| formula | case | functional | remark | result |
|---|---|---|---|---|
| amorphous SiO2 with 1.4 free OH per nm² | one impact of a neutral 15 eV Ar atom, incident along the normal, aimed at a point 0.1 Å from the highest Si atom, on a line that passes 1.28 Å from O at the top and 1.96 Å from H 0.1 Å above the top, slab at 0 K, depths below the host's highest atom, negative above it | r²SCAN molecular dynamics | one trajectory, not a mean; a learned potential made the glass | increase in potential energy at t = 64.3 fs 6.22 eV; increase in potential energy at t = 82.3 fs 6.35 eV; increase in potential energy at t = 100.3 fs 7.03 eV; increase in potential energy at t = 118.3 fs 6.17 eV; increase in potential energy at t = 158.8 fs 7.06 eV |
| the gas-phase abstraction SiH2(CH3)2 + OH → SiH2(CH2)(CH3) + H2O | - | r²SCAN-D4//ωB97X-D3(BJ) | - | 298 K reaction enthalpy -72.9 kJ/mol |
| vacuum-separated HfO$_2$ (010) slab containing 6 cation planes and constructed from the non-centrosymmetric orthorhombic structure (space group Pca2_1) | top and bottom surfaces each losing 1 O per 26 Å² cell and gaining 2 Cl per O lost, polar direction c | one-shot HSE06 on r²SCAN+rVV10 orbitals and geometries | this method missed its lab check; the k-mesh can miss a band edge | IE from the bulk valence band edge (two-face mean) 9.67 eV |
| aqueous-phase oxidation of SiH(GeH$_3$)$_2$-GeH$_3$ (a cluster representing SiGe) at the Si-Ge bond by the HO$_2$⁻ ion | 3 more waters included explicitly, 1 mol dm⁻³ etchant, oxidation proceeds stepwise | LC-ωPBE-D3(BJ)/SMD//B3LYP-D4 | this method missed its lab check; the change with temperature is unreliable; ωB97M-V's barriers for Ge and SiGe are far above those from measured etch rates | log10 of the Eyring rate constant per bond (s⁻¹) at 80 °C and 1 M etchant -2.3 |
| gas-phase dissociative electron attachment e⁻ + B(OiPr) → B⁻ + OiPr | - | ωB97M-V//ωB97X-D3(BJ) | not checked against measurements | thermochemical threshold at 0 K 6.08 eV |
| amorphous In2O3 | O atom (of those within 4 Å) whose 1s level changes most at interstitial H (charge -1) | LAK ΔSCF on r²SCAN geometries | not checked against measurements; a learned potential made the glass; some sites include a lasting rearrangement of the glass; most sites probably have a lower form | dispersion (1 s.d.) of oxygen 1s core-level shifts among 16 sites 0.26 eV |
| the gas-phase ligand exchange HfI4 + Si2H6 → HfHI3 + SiH3SiH2I | - | transition-state theory with Eckart tunneling on CCSD(T)//ωB97X-D3(BJ) | not checked against measurements; its basis overbinds saddles with such heavy atoms, so the barrier is probably too low | log10 of the high-pressure-limit rate constant (cm³ molecule⁻¹ s⁻¹) at 100 °C -27.9; log10 of the high-pressure-limit rate constant (cm³ molecule⁻¹ s⁻¹) at 200 °C -25.1; log10 of the high-pressure-limit rate constant (cm³ molecule⁻¹ s⁻¹) at 300 °C -23.2; log10 of the high-pressure-limit rate constant (cm³ molecule⁻¹ s⁻¹) at 400 °C -21.9 |
| amorphous In-Ga-Zn oxide (In:Ga:Zn = 5:1:6) | O atom (bonded to 2 In and 1 Ga at 1.87 to 2.21 Å), defect-free, quenched sample 1 | DFT-r2SCAN | such values missed their lab check; a learned potential made the glass; the sign means little, as η is near 1 | ¹⁷O quadrupole coupling constant (C_Q) 2.23 MHz; electric field gradient asymmetry parameter 0.96 |